Computed values

Q: What does HSE06 give for substitutional thallium on the indium site (Tl_In) in cubic PtGa2In6O8 (#225) (1 in every 12 substituted) (remark: doubtful: it includes the strain energy of another functional's geometry)?
A: The substitution energy is 1.44 eV.

Q: What does r²SCAN give for a (010)-oriented surface of orthorhombic Zn2MgO3 (#31) (film 9.6 angstroms in thickness)?
A: The electron affinity is 3.32 eV.

Task: estimate the GGA-PBEsol result for a neutral antimony monovacancy (V_Sb) in trigonal SnAuSb (#156) (27-atom cell, μ_i = μ_i(pure element)).
Answer: formation energy 1.14 eV

Q: What does r²SCAN give for tetragonal AgSc3CdMg (#139)?
A: The formation energy is -0.23 eV/atom.

Task: estimate the LDA result for substitutional bismuth on the selenium site (Bi_Se) (next to 4 Zn) in trigonal Zn3HgSe2Te2 (#156) (1 in every 8 substituted) (remark: doubtful: it includes the strain energy of another functional's geometry).
Answer: substitution energy 2.39 eV

Q: What does r²SCAN give for monoclinic Sc5RbTe4Se4 (#8) (remark: doubtful: two programs disagree under PBEsol)?
A: The electron effective mass is 0.59 m_e.

Q: What does HSE06 give for InGaAlP3 (Cc)?
A: The lattice constant a is 6.866 Å, the lattice constant b is 11.91 Å, the lattice constant c is 6.864 Å, the density is 3.822 g/cm³, the mean distance to the nearest neighbour is 2.393 Å and the β of the conventional cell is 109.4 °.

Task: estimate the HSE06 result for a (111)-oriented surface of cubic Sc6Mg2N (#225) (film 20.9 angstroms in thickness).
Answer: calculated band gap 0.00 eV